crystal; symmetry; case; method; result; experimental value
YRu4P12; Im-3; -; r²SCAN; "calculated density 5.50 g/cm^3; energy above the lowest-energy combination of other phases 50 meV atom⁻¹; cohesion energy 4.83 eV/atom; electronic density of states at the Fermi level N(E_F) 0.24 per eV per atom"; -
CoNi3P12; R-3; -; r²SCAN; "calculated density 4.30 g/cm^3; energy above the lowest-energy combination of other phases 10 meV atom⁻¹; cohesion energy 4.07 eV/atom; electronic density of states at the Fermi level N(E_F) 0.42 per eV per atom"; -
Ge2SeI2; R-3m; -; r2SCAN+D4; calculated density 5.30 g/cm^3; -
BiBa2Li3Te3; Pmm2; -; r2SCAN+rVV10; "calculated density 5.56 g/cm^3; energy above the lowest-energy combination of other phases 149 meV atom⁻¹; cohesion energy 3.43 eV/atom; electronic density of states at the Fermi level N(E_F) 0.12 per eV per atom"; -
thallium(I) telluride; P63/mmc; -; r2SCAN+rVV10; "calculated density 8.17 g/cm^3; energy above the lowest-energy combination of other phases 70 meV atom⁻¹; cohesion energy 2.68 eV/atom; electronic density of states at the Fermi level N(E_F) 0.10 per eV per atom"; Tl2Te (C2/c): cohesive energy = 2.22 eV per atom (heats of formation)
mercuric oxide; I4/mmm; -; r2SCAN+rVV10; "calculated density 12.73 g/cm^3; energy above the lowest-energy combination of other phases 133 meV atom⁻¹; cohesion energy 2.11 eV/atom; electronic density of states at the Fermi level N(E_F) 0.23 per eV per atom"; "HgO (Pnma): cohesive energy = 401.32 kJ/mol (enthalpy of atomisation at 298.15 K); HgO (montroydite, Pnma): density = 11.1 g/cm³"
BaAg2Sb2; P4/nmm; -; r²SCAN; "calculated density 7.25 g/cm^3; energy above the lowest-energy combination of other phases -16 meV atom⁻¹; cohesion energy 3.15 eV/atom; electronic density of states at the Fermi level N(E_F) 0.33 per eV per atom"; -
Mn2Ir4P; I4/mmm; -; r²SCAN; "calculated density 15.41 g/cm^3; energy above the lowest-energy combination of other phases 86 meV atom⁻¹; cohesion energy 5.86 eV/atom; electronic density of states at the Fermi level N(E_F) 0.54 per eV per atom"; -
Sn2LaLi; Cmcm; -; r²SCAN; "calculated density 6.28 g/cm^3; energy above the lowest-energy combination of other phases -6 meV atom⁻¹; cohesion energy 3.72 eV/atom; electronic density of states at the Fermi level N(E_F) 0.26 per eV per atom"; -
KNbNiAs2; I-4m2; -; r2SCAN+rVV10; "calculated density 5.17 g/cm^3; energy above the lowest-energy combination of other phases 21 meV atom⁻¹; cohesion energy 4.33 eV/atom"; -
dilead oxycarbonate; P212121; -; r²SCAN; "calculated density 7.23 g/cm^3; energy above the lowest-energy combination of other phases -17 meV atom⁻¹; cohesion energy 4.96 eV/atom"; -
SnCuAgS3; Cc; -; r²SCAN; "calculated density 4.85 g/cm^3; energy above the lowest-energy combination of other phases 14 meV atom⁻¹; cohesion energy 3.51 eV/atom"; -
MgTlSb; Pnma; -; r2SCAN+rVV10; "calculated density 6.87 g/cm^3; energy above the lowest-energy combination of other phases -17 meV atom⁻¹; cohesion energy 2.63 eV/atom"; -
CNI; R3m; -; r2SCAN+rVV10; "calculated density 3.40 g/cm^3; energy above the lowest-energy combination of other phases 602 meV atom⁻¹; cohesion energy 4.07 eV/atom"; -
NiAs-type magnesium telluride; -; NSP calculation; r²SCAN; "calculated density 4.79 g/cm^3; cohesion energy 2.99 eV/atom"; MgTe (phase not stated): density = 3.86 g/cm³ (hexagonal), cohesive energy = 571 kJ/mol (heats of formation)
KLiBe2F6; P-1; -; r2SCAN+rVV10; "calculated density 1.70 g/cm^3; cohesion energy 4.91 eV/atom"; -